{"formula": "amorphous SiO₂ surface bearing 1.4 free OH groups per square nanometer", "case": "etch step (*O)SiF3 + HF(g) + HF(g) → *OH + HF(g) + SiF4(g) (HF breaking the last Si-O back bond, with a second HF as the proton's relay; once the site has reacted with 2 HF), scission of the 1.59 Å bond at the Si with starting bonds Si-F 1.56, 1.57, 1.58 Å and Si-O 1.59 Å, in-plane cell area 1.45 nm²", "xc": "RPBE//r²SCAN+rVV10", "remark": "not checked against measurements; one patch of a glass that a learned potential made; one site of one small amorphous model; the surface is metastable, as it has a lower form", "coadsorption energy E_coads of both reactant molecules (negative = bound) [eV]": -0.48, "relative energy of the separated products (separated reactants = 0) [eV]": -0.42, "ΔE on going from isolated reactants to isolated products at the preferred site among those tested [eV]": -0.47, "ΔE (separated reactants → adsorbed products) [eV]": -0.40, "E_des (both gaseous products together) [eV]": -0.02}